First-principles data

TiP2O6F2 in P-3m1, no. 164, sheet, N = 3 layers by HSE06+D3 -> IP 9.06 eV
CaMgS2, (001) film, ~8 Å thick, indexed on the ordered crystal's axes by HISS -> IP 6.10 eV
ordered W0.4Mo0.6Se2 in Cm, no. 8, sheet, thickness 1 layer by rVV10 -> IP 5.36 eV
HgZn2SSe2(010) in Cm, no. 8, d_slab = 6.0 Å by WC -> IP 5.59 eV
magnesium hexafluorostannate(11-20) in R-3, no. 148, d_slab = 10.6 Å by HSE12 -> IP 11.66 eV
CdZn4S2Te3(11-20) in R3m, no. 160, d_slab = 4.2 Å by HSE06 -> IP 6.22 eV
triberyllium dinitride, (10-10) film, approx. thickness 7 Å, Zn instead of the outermost Be by LDA -> IP 4.68 eV
AsP3 in Cm, no. 8, sheet, N = 2 layers by LDA (remark: doubtful) -> IP 5.87 eV
Na2Cu2ZrS4(010) in C2/m, no. 12, d_slab = 7.4 Å by HSE06 -> IP 5.51 eV
vacancy-ordered double perovskite caesium zirconium chloride(110), d_slab = 14.6 Å by r2SCAN -> IP 7.53 eV
HfS2Cl2 in C2/m, no. 12, sheet, N = 2 layers by vdW-DF3-opt2 -> IP 6.23 eV
Cs3IrH6(110) in Fm-3m, no. 225, d_slab = 9.5 Å by LDA -> IP 3.49 eV
LuSF(11-20) in R-3m, no. 166, d_slab = 3.9 Å by PBEsol -> IP 6.64 eV
Cu2TeBr6 in R-3, no. 148, sheet, N = 2 layers by r2SCAN+D3(BJ) -> IP 5.97 eV
PbClI in P3m1, no. 156, sheet, thickness 1 layer by r2SCAN+rVV10 (remark: doubtful) -> IP 6.99 eV
MgAg2GeTe4(100) in I-42m, no. 121, d_slab = 15.8 Å by r2SCAN -> IP 5.72 eV